DFT results

| formula | functional | result |
|---|---|---|
| Cu Σ5(210) grain boundary with S at interstitial site 1 | PET-MAD (a learned potential) | average segregation energy per defect -1.01 eV; boundary energy γ -0.17 J/m^2; grain boundary expansion 1.27 Å |
| a Σ9(221) grain boundary in Ir with its roomy atom taken out | r2SCAN (on a learned potential's structure, mesh ang: 24, spin orbit: True) | average segregation energy per defect -1.25 eV; boundary energy γ 1.48 J/m^2 |